clean Si(111)-2×2 with adatoms, band of the Si-Si stretch of SiH2 bonded to two Si (mixed with the Si-Si stretch of SiH3 bonded to Si; motion of the slab's own bonds; one mode per cell) at the reacting site after the step Si2H6(g) → Si2H5* + H* (at an adatom and the nearest rest atom (bare Si and bare Si)), lateral cell size 1.5 nm²
functional: rev-vdW-DF2
remark: the product may have lower forms
mean bond distance of the stretching bonds: 2.357 Å

ordinary bond between two Si atoms near the boundary between SiO2 and Si0.75Ge0.25(001) epitaxially strained to Si, 1.6 Å into the Si0.75Ge0.25 from interface 1, total charge 0, reaction: Si-Si + HCl → Si-Cl + H-Si
functional: r2SCAN
remark: one path at one site in one model; not checked against measurements
reaction energy: 0.47 eV

InGaZnO4 with an amorphous structure, O atom (of a hydroxyl; neighbours Ga at 1.86 Å (which has 4 O), Ga at 1.91 Å (4 O); H at 1.046 Å; 1.05 Å from the defect) at an O vacancy holding two H (charge +2; as one H on metal and a hydroxyl; the missing O was bonded to 1 In, 1 Ga and 1 Zn; nearest metals Zn at 1.9 Å, Ga at 2.0 Å, In at 2.5 Å, Ga at 2.7 Å and Ga at 3.1 Å)
functional: r2SCAN
remark: not checked against measurements; a learned potential made the glass; without the cell's charged background, about 0.2 eV higher per unit of positive charge; with the core hole its sign may differ
O 1s BE shift (initial state only) vs. mean O BE of the defect-free film: 1.31 eV
O 1s binding energy shift in the initial-state approximation, relative to the same atom without the defect: 1.03 eV

elementary step c-(CCHCHCHCH)* → CHCHCHCCH* on the silicon-terminated IrSi(011) surface (cell with b < a < c)
functional: harmonic transition-state theory on optB88-vdW//rev-vdW-DF2
remark: the same calculation in rev-vdW-DF2 missed its lab check on barriers; the barrier may be too low, as DFT didn't follow the whole path
log10 k_fwd (s⁻¹) at 200 °C: 2.5
log10 k_fwd (s⁻¹) at 300 °C: 4.3
log10 k_fwd (s⁻¹) at 400 °C: 5.6
log10 of the reverse rate constant in s⁻¹ at 300 °C: 5.7

(100)-oriented NiO with a clean surface, etch step CHF3(g) → CHF2 (near the surface, with no covalent bond to it) + F (on 1 Ni) (CHF3 breaking its C-F bond), lateral cell area of 1.38 nm²
functional: HSE06-D3(BJ)//r2SCAN+rVV10
remark: not checked against measurements; its electronic state is in doubt; no Hubbard U
reaction energy from the separated reactants to the product: 3.10 eV

the gas-phase reaction In(tBu)Cl2 → InCl2 + tBu
functional: a collision-limit estimate on r2SCAN-D4//PBE0-D3(BJ)
remark: not checked against measurements
upper bound on log10(k∞/s⁻¹) at 200 °C: -1.4
upper bound on log10(k∞/s⁻¹) at 300 °C: 2.3
upper bound on log10(k∞/s⁻¹) at 400 °C: 4.8

tetragonal (P42/nmc) ZrO2 with uncompensated vacancies on 1.56% of the O sites, clamped to the polar phase's (001) plane at 0% biaxial strain, in its own lowest orientation, Zr32O63 cell
functional: r2SCAN+rVV10
remark: not checked against measurements
calculated band gap E_g (counting any defect levels): 1.62 eV

gas-phase ion-pair formation e⁻ + BMe2(OMe) → BMe2⁺ + OCH3⁻ + e⁻
functional: r2SCAN-D4//ωB97X-D3(BJ)
remark: not checked against measurements
thermochemical threshold at 0 K: 10.20 eV

MnP-type NiSi(010) / C11b WSi2(110) junction, sequence from the lowest layer up, 5:8 near-coincidence of surface cells, strains within 2.2%, 2° rotation between one crystal's close-packed rows and the next's
functional: PBEsol with spin–orbit coupling + Landauer transport
remark: the same calculation in r2SCAN missed its lab check on sharp joins of pure metals; an idealized interface; sensitive to the cell, as the crystal has few channels
resistance-area product: 10.5 fΩ m²
average electron reflection probability R from the lower NiSi side: 88.6 %
R̄ for electrons incident from the upper WSi2: 47.4 %
specific Landauer conductance (per unit area): 0.06465 ×10¹⁵ S/m²

gas-phase dissociative ionization e⁻ + AsHEt → AsH⁺ + C2H5 + 2 e⁻
functional: ωB97M-V//ωB97X-D3(BJ)
remark: not checked against measurements
thermochemical threshold at 0 K: 11.82 eV

reaction of adsorbed CpTiCl3 with adsorbed AlCl2 to give adsorbed CpTiCl2 and AlCl3 on Al3Ti(110) with Al termination
functional: r2SCAN+rVV10//rev-vdW-DF2
remark: the same calculation in rev-vdW-DF2 missed its lab check; may include the slab's own magnetism; the path may rise further; only an estimate, as no saddle converged
activation energy relative to the separately adsorbed reactants: 0.09 eV

anatase cell of 8 TiO2 units with 2 of its O sites occupied by N and 1 left vacant, lowest-energy configuration found, relaxed to zero stress, space group C2/m
functional: HSE06 on r2SCAN+rVV10 geometries
remark: not checked against measurements
calculated band gap E_g: 2.94 eV

bare monoclinic HfO2(-111), ordered monolayer of the sulfonic acid C18H38O3S (R-SO3H → RSO3* + H*, R = octadecyl, H* on a surface anion), 4.58 molecules per nm², 2 per cell
functional: optB88-vdW on rev-vdW-DF2 geometries
remark: not checked against measurements
ΔE_rxn per molecule (vs uncoated surface + gas, negative if favourable): -4.47 eV

amorphous indium gallium zinc oxide with an atomic ratio of In:Ga:Zn = 2:1:2, O atom (neighbours In at 2.13 Å (which has 5 O), In at 2.20 Å (6 O), In at 2.22 Å (5 O), In at 2.52 Å (6 O); 2.34 Å from the defect) at an O vacancy (charge +2; the missing O was bonded to 3 In and 1 Zn; nearest metals In at 2.1 Å, Zn at 2.1 Å, In at 2.3 Å, In at 2.7 Å and In at 3.3 Å)
functional: HSE06 on r2SCAN geometries
remark: such values missed their lab check; a learned potential made the glass
¹⁷O quadrupolar coupling constant C_Q: 4.29 MHz
EFG asymmetry parameter η: 0.37

the reaction W(CH3)2* + H* → W(CH3)* + CH4* on W(110)
functional: rev-vdW-DF2
remark: this method puts whole depositions too far uphill
surface reaction energy ΔE, each adsorbate in its own cell: 1.15 eV

Ta2Se (P4/nmm), r2SCAN structure
functional: PBEsol + Boltzmann transport with a constant mean free path
remark: not checked against measurements; without dispersion, so weakly bound layers or chains may lie too far apart
orbital MR (B ⊥ I, Bλ = 100 T nm, three-axis average): 2.3 %
orbital MR (B ⊥ I, Bλ = 1000 T nm, three-axis average): 69 %
ordinary (orbital) longitudinal magnetoresistance averaged over three axes at a field–mean-free-path product of 100 T nm: 0.68 %
ordinary (orbital) longitudinal magnetoresistance averaged over three axes at a field–mean-free-path product of 1000 T nm: 15 %

amorphous indium gallium zinc oxide with an atomic ratio of In:Ga:Zn = 2:3:1, O vacancy (charge +1; the missing O was bonded to 1 In, 1 Ga and 2 Zn; nearest metals Zn at 1.9 Å, Zn at 1.9 Å, Ga at 2.0 Å, In at 2.4 Å and In at 3.3 Å)
functional: LAK on r2SCAN geometries
remark: not checked against measurements; a learned potential made the glass; the structure isn't a minimum in HSE06; this form is never the stable one in HSE06
rms EPR linewidth ΔB_rms (whole pattern, In, Ga and H hyperfine structure): 9.0 mT
overall ESR hyperfine broadening from In, Ga and H nuclei (standard deviation σ, single dominant nucleus excluded): 7.3 mT
unpaired-spin participation ratio relative to the cell size (about 170 atoms): 0.050

amorphous indium gallium zinc oxide with an atomic ratio of In:Ga:Zn = 1:3:6, Ga atom (neighbours O at 1.78, 1.85, 1.89 and 1.89 Å; nearest metal Zn at 3.06 Å; 3.43 Å from the defect) at an O vacancy holding one H (charge 0; as H on metal; the missing O was bonded to 2 Ga and 2 Zn; nearest metals Zn at 1.8 Å, Zn at 2.2 Å, Ga at 2.7 Å, Ga at 3.1 Å and Ga at 3.4 Å)
functional: r2SCAN
remark: not checked against measurements; a learned potential made the glass; this method's Ga and In couplings were 30 to 70% too small in two measured radicals; the isotropic part lacks core polarization; this form is never the stable one in HSE06
A_iso(⁶⁹Ga): 54.5 MHz
smallest-magnitude ⁶⁹Ga A-tensor principal value: 52.2 MHz
principal ⁶⁹Ga hyperfine coupling constant of intermediate magnitude: 52.9 MHz
largest-magnitude principal value of the ⁶⁹Ga hyperfine tensor: 58.4 MHz

gas-phase dissociation SiMe(NC4H8)⁻ → SiMe + NC4H8⁻, ligand: pyrrolidino
functional: ωB97M-V//ωB97X-D3(BJ)
remark: not checked against measurements; more diffuse functions might bind the anion more; the ion is at best metastable
E_diss at 0 K: 3.31 eV

Ta2Si (I4/mcm), DFT-r2SCAN optimised crystal structure
functional: r2SCAN with spin–orbit coupling
average carrier speed at the Fermi level: 4.20 ×10⁵ m/s

single Ag atom on freestanding pristine monolayer 1T-HfSe2
functional: RPBE on r2SCAN+rVV10 geometries
remark: not checked against measurements; may not be converged
trans-sheet penetration energy barrier measured from the as-landed position: 2.41 eV

WO3 (P21/c), F atom occupying an O lattice site, 4e Wyckoff site, 2 W neighbours, mean distance 1.91 Å
functional: r2SCAN with HSE06 band edges
remark: a further charge may be stable; this method missed its lab check
most positive stable charge state: 1 e
lowest thermodynamically stable charge state: 0.00 e

Al7BN8 (Cm), Mg in an interstitial position, ordered phase of the alloy
functional: HSE06
d_NN(Mg–N) at q = +2: 1.91 Å

(110) face of RhAl in the CsCl structure carrying 0.75 monolayer of its constituent atoms distributed randomly over lattice sites, arithmetic mean, n = 2 samples, simulation cell 100 Å² in area
functional: r2SCAN
remark: not checked against measurements; a wider cell would probably scatter more
k∥-conserving fraction of electron reflection: 0.61
electron band-switching probability on reflection: 0.24

gaseous WMe3⁺, triplet, cation of: trimethyltungsten
functional: r2SCAN-D4//ωB97X-D3(BJ)
remark: the singlet is spin-contaminated, so the true gap may differ much; a ground state's spin is unsure
E(singlet) − E(triplet): 0.10 eV

amorphous indium gallium zinc oxide with an atomic ratio of In:Ga:Zn = 2:1:3, O atom (bonded to 2 In and 2 Zn; to 2 In and 1 Zn without the defect; 3.80 Å from the defect) at an O vacancy (charge 0; the missing O was bonded to 2 In and 2 Zn; nearest metals Zn at 1.6 Å, In at 1.7 Å, In at 2.4 Å, Zn at 2.4 Å and Zn at 3.7 Å)
functional: r2SCAN
remark: not checked against measurements; a learned potential made the glass; with the core hole its sign may differ
O 1s BE shift (initial state only) vs. mean O BE of the defect-free film: -0.26 eV
O 1s binding energy shift in the initial-state approximation, relative to the same atom without the defect: -0.09 eV

Pbcn ZrO2 (101) slab in vacuum (8 cation layers), Miller indices referred to a 5.0 × 5.6 × 5.2 Å cell, 3 H2O adsorbed per 41 Å² surface cell on each side
functional: r2SCAN+rVV10
remark: not checked against measurements; the Pbcn crystal isn't quite a minimum
surface stress component parallel to the 5.62 Å lattice vector (positive = tensile): 5.31 N/m
diagonal component of the surface stress tensor perpendicular to the 5.62 Å lattice vector (tension taken as positive): -0.92 N/m
magnitude of the surface stress f_xy (x along the 5.62 Å cell edge): 3.06 N/m

P21/c ZrO2 with 18.8% of the cations replaced by Sm, charge-balanced by O vacancies at 4.69% site concentration, zero stress, one Zr26Sm6O61 special quasirandom structure (SQS)
functional: r2SCAN
remark: not checked against measurements; the polar phase is strongly distorted
energy referenced to the polar Pca21 structure: -1.8 meV per formula unit

regular Ga-O bond near the interface of amorphous SiO2 on β-Ga2O3(010), 1.5 Å into the β-Ga2O3 from interface 1, total charge 0, reaction: Ga-O + H2 → Ga-H + H-O
functional: r2SCAN
remark: one path at one site in one model; not checked against measurements
initial-state energy, E_IS, with the lone neutral site and H2 in the gas phase as the energy zero: 0.91 eV
apparent reaction barrier measured from the isolated neutral site and gaseous H2: 2.19 eV
energy change from the isolated neutral site and gaseous H2 to the final state: 1.47 eV

In (I4/mmm), slip by [100] on (011)
functional: r2SCAN
magnitude of the slip vector: 3.235 Å

Mo (Im-3m), randomly distributed N interstitials, 3.0 defects per 100 lattice sites
functional: PBEsol
Fermi-level DOS per atom: 0.64 states/(eV atom)

clean ruthenium (0001) surface, reaction [C2H2N3]H* + HfCl4 → [C2H2N3]HfCl3* + HCl at a full inhibitor layer of 1,2,4-triazole (bound by triazole → C2H3N3*; 3.8 per nm²), 1.57 nm² supercell, gas pressure 10 Pa
functional: transition-state theory on optB88-vdW//r2SCAN+rVV10
remark: not checked against measurements; from a constrained structure, not a true saddle; the true top may be higher; with estimated vibrations
Arrhenius activation energy of the surface reaction starting from the adsorbed state at 250 °C: 1.64 eV
log10 of the rate constant from the adsorbed state in s⁻¹ at 250 °C: -2.7
log10 of the reaction probability per surface collision at 250 °C: 0.0